First-principles data

## Ca3VN3 (001) (Cmcm) with an Er (10-11) (P63/mmc) overlayer
r2SCAN+rVV10 with HSE06 band edges results
remark: this method failed a lab check: a barrier's change between two metals on one substrate; 4f levels left out
electron barrier: 0.457 eV
hole barrier: 1.45 eV

## SiB3 (100) (Imma) with a MoSi2 (001) (I4/mmm) overlayer, fit 2
r2SCAN+rVV10 with HSE06 band edges results
remark: this method failed a lab check: a barrier's change between two metals on one substrate
electron barrier: 1.09 eV
hole barrier: 1.10 eV

## Pb2O3 (100) (P21/c) with a CoAl (110) (Pm-3m) overlayer
r2SCAN+rVV10 with HSE06 band edges results
remark: this method failed a lab check: a barrier's change between two metals on one substrate
electron barrier: 0.744 eV
hole barrier: 1.24 eV

## Ta on CdS(0001)
r2SCAN with HSE06 band edges results
remark: this method failed a lab check: a barrier's change between two contacts on one III–V crystal; this method failed a lab check: a barrier's change between two nitrides or other such compounds on Si or Ge
electron barrier: 0.0201 eV
hole barrier: 2.14 eV

## Pnma NiSi(111) on Fm-3m BaF2(111)
r2SCAN+rVV10 with HSE06 band edges results
remark: this method failed a lab check: a barrier's change between two metals on one substrate
electron barrier: 3.35 eV
hole barrier: 5.48 eV

## Y2MoO6 (110) (C2/c) with a NiSi (001) (Pnma) overlayer
r2SCAN+rVV10 with HSE06 band edges results
remark: this method failed a lab check: a barrier's change between two metals on one substrate
electron barrier: 0.314 eV
hole barrier: 3.02 eV

## InAs (110)–NiSi2 interface
r2SCAN with HSE06 band edges results
remark: this method failed a lab check: a barrier's change between two contacts on one III–V crystal; this method failed a lab check: a barrier's change between two nitrides or other such compounds on Si or Ge
electron barrier: -0.355 eV
hole barrier: 0.604 eV

## SrMg2Bi2 (10-11) (P-3m1) with a ZrSi2 (001) (Cmcm) overlayer
r2SCAN+rVV10 with HSE06 band edges results
remark: this method failed a lab check: a barrier's change between two metals on one substrate
electron barrier: 0.731 eV

## GaS (0001) (P63/mmc) with a Cu (110) (Fm-3m) overlayer
r2SCAN+rVV10 with HSE06 band edges results
remark: this method failed a lab check: a barrier's change between two metals on one substrate
electron barrier: 0.392 eV
hole barrier: 1.89 eV

## Zr2N2S (0001) (P63/mmc) with a CaAg (010) (Cmcm) overlayer
r2SCAN+rVV10 with HSE06 band edges results
remark: this method failed a lab check: a barrier's change between two metals on one substrate
electron barrier: -0.246 eV
hole barrier: 1.68 eV

## Pm-3m SrMg(110) on I4/mmm Ca4P2O(001)
r2SCAN+rVV10 with HSE06 band edges results
remark: this method failed a lab check: a barrier's change between two metals on one substrate
electron barrier: 0.185 eV
hole barrier: 1.85 eV

## Pm-3m NiAl(110) on Cmc21 Ag5SbS4(010)
r2SCAN+rVV10 with HSE06 band edges results
remark: this method failed a lab check: a barrier's change between two metals on one substrate
electron barrier: 0.854 eV
hole barrier: 0.626 eV

## TaSi2 on GaAs(110)
r2SCAN with HSE06 band edges results
remark: this method failed a lab check: a barrier's change between two contacts on one III–V crystal; this method failed a lab check: a barrier's change between two nitrides or other such compounds on Si or Ge
electron barrier: 0.727 eV
hole barrier: 0.499 eV
experimental value: TaSi2 on GaAs: Schottky barrier for electrons 0.78 eV (crystallized silicide, annealed 800 C 20 min)

## K2HgO2 (001) (I4/mmm) with a CuAl2 (101) (I4/mcm) overlayer
r2SCAN+rVV10 with HSE06 band edges results
remark: this method failed a lab check: a barrier's change between two metals on one substrate
electron barrier: 2.51 eV
hole barrier: 0.781 eV

## InGaAs2 (110)–PtGe interface
r2SCAN with HSE06 band edges results
remark: this method failed a lab check: a barrier's change between two contacts on one III–V crystal; this method failed a lab check: a barrier's change between two nitrides or other such compounds on Si or Ge
electron barrier: 0.0106 eV
hole barrier: 0.508 eV

## Fm-3m Pd(111) on Cc Cu2SiS3(010)
r2SCAN+rVV10 with HSE06 band edges results
remark: this method failed a lab check: a barrier's change between two metals on one substrate
electron barrier: 1.38 eV
hole barrier: 1.13 eV

## AlAs (001)–Au interface
r2SCAN with HSE06 band edges results
remark: this method failed a lab check: a barrier's change between two contacts on one III–V crystal; this method failed a lab check: a barrier's change between two nitrides or other such compounds on Si or Ge
electron barrier: 1.13 eV
hole barrier: 0.867 eV
experimental value: Au on AlAs: Schottky barrier for holes 0.96 eV (Fermi level above valence maximum at interface, from Schottky barrier data); Au on AlAs (zincblende): Schottky barrier for electrons 1.2 eV (300 K)

## HfS2 (0001) (P-3m1) with a VNi3 (112) (I4/mmm) overlayer
r2SCAN+rVV10 with HSE06 band edges results
remark: this method failed a lab check: a barrier's change between two metals on one substrate
electron barrier: 0.222 eV
hole barrier: 1.62 eV

## AgAlSe2 (103) (I-42d) with a ZrSi2 (010) (Cmcm) overlayer
r2SCAN+rVV10 with HSE06 band edges results
remark: this method failed a lab check: a barrier's change between two metals on one substrate
electron barrier: 0.717 eV
hole barrier: 1.60 eV

## Sc4C3 (110) (I-43d) with an Au (110) (Fm-3m) overlayer
r2SCAN+rVV10 with HSE06 band edges results
remark: this method failed a lab check: a barrier's change between two metals on one substrate
electron barrier: 0.993 eV
hole barrier: -0.0239 eV

## NaAlF4 (010) (Cmcm) with a PtCoO2 (0001) (R-3m) overlayer
r2SCAN+rVV10 with HSE06 band edges results
remark: this method failed a lab check: a barrier's change between two metals on one substrate
electron barrier: 2.45 eV
hole barrier: 6.84 eV

## P4/mbm V3B2(100) on I-42d MgSiAs2(101)
r2SCAN+rVV10 with HSE06 band edges results
remark: this method failed a lab check: a barrier's change between two metals on one substrate
electron barrier: 0.800 eV
hole barrier: 0.957 eV

## HoAuSn (100) (F-43m) with a V2C (111) (Pbcn) overlayer
r2SCAN+rVV10 with HSE06 band edges results
remark: this method failed a lab check: a barrier's change between two metals on one substrate; 4f levels left out
electron barrier: 0.151 eV
hole barrier: -0.111 eV

## ZnSiAs2 (110) (I-42d) with a CoSi (110) (P213) overlayer
r2SCAN+rVV10 with HSE06 band edges results
remark: this method failed a lab check: a barrier's change between two metals on one substrate
electron barrier: 0.931 eV
hole barrier: 0.763 eV

## P63/mmc Ti(0001) on P-3m1 Nd2O2S(0001)
r2SCAN+rVV10 with HSE06 band edges results
remark: this method failed a lab check: a barrier's change between two metals on one substrate; 4f levels left out
electron barrier: 0.666 eV
hole barrier: 3.23 eV

## Ir (001) bonded to orthorhombic perovskite-structured SrHfO3 (001)
r2SCAN+rVV10 with HSE06 band edges results
electron barrier: 2.68 eV

## BaMg2Sb2 (0001) (P-3m1) with a WB2 (0001) (P63/mmc) overlayer
r2SCAN+rVV10 with HSE06 band edges results
remark: this method failed a lab check: a barrier's change between two metals on one substrate
electron barrier: 0.195 eV
hole barrier: 0.971 eV

## CdS (0001)A (P63mc) with an YbPd (111) (Pm-3m) overlayer
r2SCAN+rVV10 with HSE06 band edges results
remark: this method failed a lab check: a barrier's change between two metals on one substrate
electron barrier: -0.0710 eV
hole barrier: 2.26 eV

## TeO2 (100) (P41212) with a ScSi (001) (Cmcm) overlayer
r2SCAN+rVV10 with HSE06 band edges results
remark: this method failed a lab check: a barrier's change between two metals on one substrate
electron barrier: 0.983 eV
hole barrier: 3.14 eV

## CuInO2 (11-20) (R-3m) with a Nb4AlC3 (0001) (P63/mmc) overlayer
r2SCAN+rVV10 with HSE06 band edges results
remark: this method failed a lab check: a barrier's change between two metals on one substrate
electron barrier: 0.261 eV
hole barrier: 1.43 eV

## Y2Si2O7 (010) (C2/m) with an Er (0001) (P63/mmc) overlayer
r2SCAN+rVV10 with HSE06 band edges results
remark: this method failed a lab check: a barrier's change between two metals on one substrate; 4f levels left out
electron barrier: 1.76 eV
hole barrier: 4.86 eV

## Fm-3m Al(100) on P4/mbm RbAlF4(001)
r2SCAN+rVV10 with HSE06 band edges results
remark: this method failed a lab check: a barrier's change between two metals on one substrate
electron barrier: 6.46 eV
hole barrier: 3.20 eV